DFT results

diamond cubic Si (space group Fd-3m), Al on Si's site next to Al on Si's site, charge -1, spin 1/2, about D3d symmetry, nucleus: Si with 4 Si at 2.35 to 2.36 Å, 7.59 Å from the atom with the most spin, mean of 6 alike
functional: DD-PBE0 on HSE06 geometries
spin density integrated over the atom's Voronoi cell: 0.006 electrons